{"compound": "Pt3Pd2", "space_group": "I4/mmm", "system": "(110) surface, 5.8 Å film", "method": "HSE06 hybrid DFT", "theoretical E_gap [eV]": 0.00}
{"compound": "RbNa2TaSe4", "space_group": "I-42m", "method": "DFT (PBEsol)", "remark": "without LO-TO splitting", "highest Γ-point phonon frequency [cm-1]": 271}
{"compound": "CuPtBa2", "space_group": "R3m, no. 160", "system": "Zr-for-Ba substitution (site 1 of 2), 1 in every 14 substituted", "method": "MACE-MPA-0 (machine-learned potential)", "substitutional energy [eV]": 1.10}
{"compound": "Cd4S3Se", "space_group": "P-4m2, no. 115", "system": "Cl-for-S substitution (site 1 of 2), 1 in every 12 substituted", "method": "r2SCAN meta-GGA", "unit cell dimension a [Å]": 4.234, "c-axis lattice parameter [Å]": 11.92, "⟨dNN⟩ (dopant site, 4-fold coordination) [Å]": 2.779, "volumetric strain based on volume per atom [%]": 1.890}